Calculated properties

formula & symmetry & case & functional & remark & result \\
\hline
P21/c-ZrO2 & - & clamped to the polar phase's (101) plane at -2% biaxial strain, in its own lowest orientation & PBEsol & not checked against measurements; the monoclinic phase is strongly distorted & smallest of the three pseudocubic lattice parameters 4.950 angstrom; intermediate pseudocubic lattice constant 5.204 angstrom; longest pseudocubic lattice constant 5.471 angstrom \\
amorphous Ga-Zn oxide (Ga:Zn = 2:1) & - & O atom (bonded to 2 Ga and 1 Zn at 1.85 to 1.98 Å), defect-free, quenched sample 1 & LAK on r²SCAN geometries & such values missed their lab check; a learned potential made the glass & C_Q (e²qQ/h) of ¹⁷O 3.91 MHz \\
the gas-phase reaction Zn(nacnac)2 → Zn(nacnac) + nacnac & - & nacnac: N,N'-dimethyl-2,4-pentanediiminato & a collision-limit estimate on r²SCAN-D4//PBE0-D3(BJ) & not checked against measurements & upper limit of log10 k∞ (k∞ in s⁻¹) at 200 °C -21.5; upper limit of log10 k∞ (k∞ in s⁻¹) at 300 °C -13.9; upper limit of log10 k∞ (k∞ in s⁻¹) at 400 °C -8.7 \\
bare copper(111) & - & inhibitor layer of acetone (bound by acetone → C3H5O* + ½ H2), 1.48 nm² cell & r²SCAN+rVV10 & this method missed its lab check on layers' densities and losses; the full layer is unfavourable at 200 °C and 100 Pa & saturation density of molecules, until sites are exhausted or further molecules bind over 0.5 eV more weakly than the first 4.7 molecules per nm² \\
alpha-quartz SiO2 & P3221 & Be on Si's site & HSE06 & - & zero-phonon line energy E_ZPL for capture of an electron by the defect with charge -1 4.39 eV; lattice relaxation energy for electron capture by the -1 charge state 1.59 eV; average phonon energy for electron capture in charge state -1 98 meV; lower limit of the Huang-Rhys parameter for electron capture at q = -1 16.1; classical CC-diagram barrier to nonradiative electron trapping by a defect of charge -1 1.24 eV; PL band maximum ħω_max for radiative capture of a CBM electron in charge state -1 2.81 eV \\
one Ru atom on free-standing graphene with a single C vacancy under 2% biaxial tensile strain & - & at the transition state for passing through & r²SCAN+rVV10 & - & perpendicular distance from the mid-plane of the sheet 0.00 angstrom; Ru Bader charge 0.66 e; d_min(Ru–C) 1.77 angstrom; E_def of the sheet 1.25 eV \\
CH3C(C)(CH3)NH2* → CH3C(C)(CH2)NH2* + H* on Co(0001) & - & - & optB88-vdW//rev-vdW-DF2 & the same calculation in rev-vdW-DF2 missed its lab check; the barrier may be too low, as DFT didn't follow the whole path & activation energy from the adsorbed reactant 1.29 eV \\
polar o-Hf0.5Zr0.5O2 co-doped on the cation sublattice with Ca (6.25%) and W (6.25%) & - & stress-free, one quasi-random Hf14Zr14Ca2W2O64 cell, uniform polarization reversal through the tetragonal structure & r²SCAN+rVV10 & - & volume per cation site at the transition state 33.90 Å³; calculated VBM–CBM gap (at the transition state) 3.13 eV \\
individual Zr atom on a free-standing 1H-WS2 membrane with a defect cut from its upper face by removing one W and three S atoms bonded to it & - & - & rev-vdW-DF2 on r²SCAN+rVV10 geometries & the same calculation in r2SCAN+rVV10 missed its lab check & binding energy at the global-minimum site with respect to the free atom, positive if bound 8.61 eV; most favourable site energy, adatom on the perfect sheet taken as zero -6.11 eV \\
(110) face of bare tungsten & - & ordered monolayer of the thiol C6H6S (R-SH → RS* + ½ H2, R = phenyl) & rev-vdW-DF2 & this kind of calculation missed its lab check & most stable coverage by energy per molecule (among 3.54, 4.04 and 4.72) 3.54 molecules/nm² \\
Ru(CH3)F4* → RuF4* + CH3* on Al-terminated RuAl(100) & - & - & RPBE//rev-vdW-DF2 & further bonds break past the saddle & activation energy from the adsorbed reactant 2.44 eV \\
one Sb atom filling a single Si vacancy 2.5 Å beneath the Ni/Si-terminated (111) facet of NiSi & - & axes b < a < c & BEEF-vdW on rescaled rev-vdW-DF2 geometries & the same calculation in rev-vdW-DF2 missed its lab check on pure metals & ΔE_sub (Sb from SbH3(g) − 3/2 H2(g), Si to Si(s)) -0.01 eV; segregation energy E_seg with respect to the same type of site at a depth of 4.9 Å (negative if this site is favoured) -0.08 eV \\
pair of neutral Na and Cl atoms in vacuum & - & lowest electronic state found & scalar-relativistic r²SCAN & - & E_HOMO at R = 0.125 Å -3.72 eV; E_HOMO at R = 0.15 Å -4.02 eV; E_HOMO at R = 0.2 Å -4.46 eV; E_HOMO at R = 0.25 Å -4.65 eV; E_HOMO at R = 0.3 Å -4.56 eV; E_HOMO at R = 0.35 Å -5.06 eV \\
wet-etch step in which aqueous H2F3⁻ breaks the Si-H bond of the silicon model cluster SiH(SiH3)2-H & - & 3 further explicit waters, etchant at 1 mol/L, associative path & DLPNO-CCSD(T)/CBS//B3LYP-D4 plus ωB97M-V/SMD solvation & this method missed its lab check; the change with temperature is unreliable & per-bond log10 TST rate (rate in s⁻¹) for 1 M etchant at T = 80 °C -2.6 \\
cyclo-CH2CH2CH2CHCH2CH2CHCH_ads at the Al/Ir-terminated IrAl(110) surface & - & - & optB88-vdW//rev-vdW-DF2 & the same calculation in rev-vdW-DF2 missed its lab check & formation energy relative to CH4(g) and H2(g) 6.35 eV \\
Ru & #194 & freestanding (0001) thin film (t = 2.99 nm), 14 atomic layers, 300 K, current along [11-20], by projection on atomic spheres & r²SCAN & - & proportion of conductance from surface states in the ballistic limit (weight within 5 Å of the surface exceeding 75%) 9 % \\
one Ta atom on free-standing pristine monolayer 1T-HfSe2 & - & - & r²SCAN+rVV10 & this method missed its lab check; may not be converged & binding energy at the global-minimum site with respect to the free atom, positive if bound 4.80 eV; saddle-point energy for passing through, measured from the free-atom limit -3.30 eV; energy at the most stable site relative to bulk Ta 3.51 eV; energy of the penetration transition state referenced to bulk Ta 5.01 eV \\
pair of neutral Tc and Tl atoms in vacuum & - & lowest electronic state found, relative to the separate atoms & scalar-relativistic CCSD(T) & not checked against measurements; lacks spin-orbit coupling, which matters here & interatomic potential at 1.8 Å 10.37 eV; interatomic potential at 2 Å 3.566 eV; interatomic potential at 2.2 Å 0.720 eV; interatomic potential at 2.4 Å -0.293 eV \\
bilayer of α-In2Se3-type Ga2Se3 (fourfold side down) sliding from AbBcA BaAcB to AbBcA CbBaC stacking & - & sites lettered from the bottom, anions in capitals & HSE06-D3(BJ) on r²SCAN+rVV10 geometries & not checked against measurements & change in the electrostatic potential offset (upper vacuum plateau minus lower) -42.6 mV; switchable 2D polarisation (half the magnitude of the change in vertical dipole per unit area) 0.188 pC/m \\
amorphous In-Ga-Zn-O (In:Ga:Zn = 2:1:1) & - & O atom (bonded to 3 In and 1 Ga; to 2 In and 1 Ga without the defect; 2.56 Å from the defect) at an O vacancy (charge +2; the missing O was bonded to 1 In and 2 Ga; nearest metals In at 2.0 Å, Ga at 2.6 Å, Ga at 2.7 Å, Zn at 3.1 Å and Zn at 3.3 Å) & r²SCAN & such values missed their lab check; a learned potential made the glass & C_Q (e²qQ/h) of ¹⁷O 2.82 MHz; ηQ 0.60 \\
AlMe3 adsorbed on AlN(0001), with NH2 on three in four of the top Al atoms and NH3 on the rest & - & coverage 1.00 per nm², intact & ωB97M-V//r²SCAN+rVV10 & not checked against measurements; the slab has an unscreened polarization field; counts from the monomer, though the vapour can be largely dimers & energy of adsorption, negative when adsorption is favorable -1.17 eV \\
the aqueous cleavage of the Al-O bond of Al(OH)2(H2O)-OSi(OH)3 (a cluster model of a silicate of Al) by H2PO4⁻ & - & 3 further explicit waters, etchant at 1 mol/L, a path on which the metal first binds the new group & ωB97M-V/SMD//B3LYP-D4 & this method missed its lab check; the metal has fewer neighbors than in many solids, so may react far more easily than its film; the metal may hold too few waters; ωB97M-V's barriers on metals are below measured ones; forms with a further bridge, which can be much lower, were left out & ΔG‡ at 25 °C (maximum rise in G from the reactants or any prior minimum) 43.1 kJ/mol; per-bond log10 TST rate (rate in s⁻¹) for 1 M etchant at T = 25 °C 5.2 \\
amorphous Al2O3 with 7.2 OH per 100 Å² of surface & - & reaction HfCl4 → HfCl3* + Cl*, 1.11 nm² cell, gas at 10 Pa & transition-state theory on rev-vdW-DF2//r²SCAN+rVV10 & this method missed its lab check on sticking probabilities; includes a surface proton's move; one patch of a glass that a learned potential made; other bonds change too; the product can fall back, so it assumes a further step that takes 1 s; the product is barely a minimum; the slab has a lower form & log10(net TOF / s⁻¹) at 150 °C, without competing reactions -0.8; log10(net TOF / s⁻¹) at 250 °C, without competing reactions -0.7; log10(net TOF / s⁻¹) at 350 °C, without competing reactions -0.6; log10(net TOF / s⁻¹) at 450 °C, without competing reactions -0.9 \\
a free-standing (201) film of 8 cation layers cut from antipolar orthorhombic (Pbca) HfO2 & - & indexed on a 10.0 × 5.2 × 5.0 Å cell, bare & r²SCAN+rVV10 & not checked against measurements & mean bond length in cation plane 1 from each surface, averaged over both sides 2.049 angstrom; mean bond length in cation plane 2 from each surface, averaged over both sides 2.135 angstrom; mean bond length in cation plane 3 from each surface, averaged over both sides 2.149 angstrom; mean bond length in cation plane 4 from each surface, averaged over both sides 2.133 angstrom \\
clean (110) surface of molybdenum & - & O atom (in CO; bonded to C, and to Mo of the surface) of reacted CO2 (split into O (on Mo) and CO (on Mo)), coverage 0.89 per nm² & r²SCAN ΔSCF on r²SCAN+rVV10 geometries & not checked against measurements; other products may be lower & BE(O 1s) + Φ(adsorbate-free surface) − BE(O 1s, O bonded to C in CO2 gas) -5.80 eV; O 1s BE shift, initial-state part (adsorbate-free surface WF added, reference: O bonded to C in gas-phase CO2) -0.66 eV; core-hole screening part of the O 1s CLS relative to O bonded to C in an isolated CO2 molecule, with the pre-adsorption surface work function added to the binding energy -5.14 eV \\
underdense amorphous InGaZnO4 of density 5.24 g/cm³ & - & 96 O atoms, defect-free, quenched sample 4 & r²SCAN & not checked against measurements; a learned potential made the glass & average initial-state chemical shift in O 1s binding energy for the 7 atoms coordinated to 2 In and 2 Zn, with respect to the mean over all oxygen atoms 0.15 eV; average initial-state chemical shift in O 1s binding energy for the 3 atoms coordinated to 3 In and 1 Zn, with respect to the mean over all oxygen atoms 0.03 eV; average initial-state chemical shift in O 1s binding energy for the 8 atoms coordinated to 1 In and 2 Ga, with respect to the mean over all oxygen atoms 0.18 eV; mean initial-state ΔEB(O 1s) of the 14 atoms bonded to 1 In, 1 Ga and 1 Zn (vs. mean of all O) -0.02 eV; mean initial-state ΔEB(O 1s) of the 3 atoms bonded to 1 In, 1 Ga and 2 Zn (vs. mean of all O) 0.10 eV; average initial-state chemical shift in O 1s binding energy for the 5 atoms coordinated to 1 In and 2 Zn, with respect to the mean over all oxygen atoms -0.50 eV \\
one Re atom on free-standing pristine monolayer 1T-PtS2 & - & where it lands, in a periodic sheet of 48 atoms & r²SCAN+rVV10 & - & energy of the highest occupied state referenced to the atom-side vacuum level -5.71 eV; lowest unoccupied molecular orbital (LUMO) energy with respect to the vacuum on the atom's side of the sheet -5.20 eV \\
pair of neutral H and N atoms in vacuum & - & lowest electronic state found, spin-unrestricted & scalar-relativistic r²SCAN & - & ⟨S²⟩ at 0.25 Å 2.01; ⟨S²⟩ at 0.3 Å 2.01; ⟨S²⟩ at 0.35 Å 2.01; ⟨S²⟩ at 0.4 Å 2.01; ⟨S²⟩ at 0.45 Å 2.01; ⟨S²⟩ at 0.5 Å 2.01 \\
fcc Ir(100) with a F coverage of 7.6 atoms/nm², randomly deposited and annealed & - & mean of 2 samples, 118 Å² surface cell & LAK + Boltzmann transport & the same calculation in r2SCAN missed its lab check & non-specularity 1 − p of electron scattering (0 if specular) 0.812; slope of film resistivity versus inverse thickness per surface, thick-film limit 6.09 μΩ cm nm \\
β-Si3N4(0001) with 6.0 × 10^14 cm⁻² NH2 and 6.0 × 10^14 cm⁻² NH & - & etch step (*N)2(*NH)Si(NH2) + HF(g) + NH3(g) → (*N)2(*NH)SiF + NH3(g) + NH3(g) (HF replacing NH2, with NH3 as the proton's relay), 1.50 nm² cell & rev-vdW-DF2//r²SCAN+rVV10 & not checked against measurements & pre-reaction coadsorption energy of both molecules, negative when bound -1.16 eV; ΔE_rxn (separated reactants → separated products) -0.95 eV \\
OH,H-co-terminated Si(100)-(2×1), one OH and one H per dimer, with same-side placement of every OH in the row & - & etch step (*Si)2(*SiH)Si(OH) + HBr(g) → (*Si)2(*SiH)SiBr + H2O(g) (HBr replacing OH), 1.18 nm² cell & ωB97M-V//r²SCAN+rVV10 & not checked against measurements & energy of adsorption before the reaction step (negative if bound) -0.38 eV; ΔE_rxn (separated reactants → separated products) -0.29 eV; energy of the adsorbed product state with respect to the separated reactants -0.68 eV; E_des(product) 0.39 eV \\
interstitial H in a stack of monoclinic HfO2(010) between Pt(111) electrodes & - & 8.8 Å from the electrode's outer plane at interface 2, in the monoclinic HfO2, 9.4×10¹³ per cm² & HSE06 & one site in one model; run without spin & charge state adopted at the electrode's Fermi energy 1 e; Bader electron transfer from the defect to the electrode 0.40; shortest bond length of the H atom, to O 0.970 angstrom; hydrogen Bader charge 0.59 e \\